low-density amorphous InGaZnO4 (5.24 g/cm³) with one O atom replaced by N (host O site (original neighbors: Ga 1.82 Å, Zn 1.90 Å, In 2.11 Å), Fermi level: CBM, references: 1/2 N2, 1/2 O2) was studied in r2SCAN (remark: a learned potential made the glass; not checked against measurements, and a related check on crystals missed; one site in one model; includes a lasting rearrangement of the glass), where its energy required to form the defect in charge state -1 equals 4.04 eV.
CH2C(O)CHC(CH2)O(ads) on Mo(321) was studied in rev-vdW-DF2 (remark: this method missed its lab check), where its formation energy relative to CH4(g), H2O(g) and H2(g) equals 2.42 eV.
one Cl atom replacing one O atom in amorphous In-Ga-Zn oxide (In:Ga:Zn atomic ratio 2:1:1) (at an O site with original In–O bond lengths of 2.02, 2.06 and 2.12 Å, E_F at the CBM, referenced to ½Cl2 and ½O2) was studied in DD-PBE0 (remark: a learned potential made the glass; not checked against measurements; one site in one model; the ion has left its site, so it's more like an interstitial near a neutral vacancy), where its energy required to form the defect in charge state -1 equals 2.31 eV.
Within optB88-vdW//rev-vdW-DF2, atomic H adsorbed on Ir(111) precovered with 2.9 CH2CHCH2 per nm² (1.03 nm² cell) (remark: the same calculation in rev-vdW-DF2 missed its lab check on clean surfaces) is found to have a ΔE_form, H2(g) reference of -0.47 eV and a ΔΔE_ads vs. clean surface (positive = weaker binding) of 0.00 eV.
Within HSE06 (relaxed in HSE06), F on O's site in amorphous Ga-Zn oxide (Ga:Zn = 1:5) (at an O site originally bonded to Ga at 1.84 Å, Zn at 1.96 Å, Zn at 2.06 Å, Zn at 2.15 Å, Fermi level at the conduction band minimum, against ½F2 and ½O2) (remark: a learned potential made the glass; not checked against measurements; one site in one model; the ion has left its site, so it's more like an interstitial near a neutral vacancy) is found to have an energy required to form the defect in charge state -1 of -0.10 eV.
Cl on O's site in amorphous In-Zn oxide (In:Zn = 1:2) (at an O site originally bonded to Zn at 1.95 Å, Zn at 2.03 Å, In at 2.12 Å, In at 2.51 Å, Fermi level at the conduction band minimum, against ½Cl2 and ½O2) was studied in HSE06 (remark: a learned potential made the glass; not checked against measurements; one site in one model; includes a lasting rearrangement of the glass), where its energy required to form the defect in charge state -1 equals 2.48 eV.
Within HSE06, an interstitial O atom near the interface of a Si4O5N2 layer on Si(001) (5.0 Å into the amorphous Si4O5N2 from interface 2, bonded to 1 N + 1 Si at charge 0, bonded to 2 Si at charge -2, Fermi level at the VBM of Si, against O2 molecules) (remark: one site in one model; not checked against measurements) is found to have a formation energy of the 0 charge state of -0.01 eV.
CH3CH2CHC adsorbed on the Ni/Si termination of NiSi(111) was studied in rev-vdW-DF2 (remark: this method missed its lab check), where its formation energy with CH4(g) and H2(g) as reference states equals 2.94 eV.